Simulation summary

the reaction CH2OH* → CHOH* + H* on Rh(211) by rev-vdW-DF2 (remark: not checked against measurements) => ΔE<sub>r</sub> (each adsorbed species calculated separately) -0.37 eV